First-principles data

bare Cu(111) vs. methylated amorphous SiO2 standing in for SiOCH, σ(Si-CH3) = 2.8 nm⁻², σ(OH) = 1.4 nm⁻², initial uptake of trihydrido(trimethylamine)aluminium with no inhibitor, precursor supplied at 10 Pa
functional: transition-state theory on rev-vdW-DF2//r2SCAN+rVV10 (no better than guessing on published processes)
remark: this method missed its lab check on sticking probabilities; first steps on ideal surfaces, not a film's selectivity; one patch of a glass that a learned potential made; the slab may have a lower form; this approach missed its lab check on selectivity; uptake on Cu(111) may be too high
log10 of the uptake rate ratio of Cu(111) to SiOCH at 150 °C: 2.3
log10 of the uptake rate ratio of Cu(111) to SiOCH at 250 °C: 2.8
log10 of the uptake rate ratio of Cu(111) to SiOCH at 350 °C: 3.1